Computed values

Calculations on GdGa18B5N24 in P1 with DFT (r2SCAN) yield a bulk modulus of 187 GPa.

With DFT (r2SCAN), we obtain for MgAl2O4 spinel in Fd-3m a bulk modulus of 204 GPa. In the lab, it shows a bulk modulus of 194 GPa (spinel, high-pressure structure study).

With DFT (r2SCAN), we obtain for OsGe₂ in No. 12 a bulk modulus of 181 GPa.

With r2SCAN+rVV10, we obtain for Mg₂TeSe in No. 122 a bulk modulus of 44 GPa.

With DFT (r2SCAN), we obtain for Ni₂Pt in No. 123 a bulk modulus of 227 GPa.

With DFT (r2SCAN), we obtain for CsHf₆Zr₃N₁₂ in No. 162 a bulk modulus of 67 GPa.

Calculations on RbSc₁₃Ti₆S₃₂ in No. 10 with r2SCAN+rVV10 yield a bulk modulus of 23 GPa.

With r2SCAN+U, we obtain for K₂FeTiO₄ in No. 29 a bulk modulus of 52 GPa.

Calculations on Nb₄Pt₄In₃Ga in No. 215 with DFT-PBEsol yield a bulk modulus of 170 GPa.

With DFT (r2SCAN), we obtain for Y₂FeB₆ in No. 55 a bulk modulus of 198 GPa.

Calculations on Ti₃Ge₂Si₂Se in No. 119 with DFT (r2SCAN) yield a bulk modulus of 125 GPa.

With r2SCAN+rVV10, we obtain for Hg₁₁RuTe₄S₈ in No. 1 a bulk modulus of 51 GPa.